Computed values

- Bi at the Σ5 symmetric tilt grain boundary on the (210) plane with [001] tilt axis in fcc Cu, 1 solute atom per 0.86 nm²: PBEsol (remark: the same calculation in r2SCAN missed its lab check) segregation energy at the most stable site, relative to a substitutional site in bulk Cu (negative = favorable segregation) -1.32 eV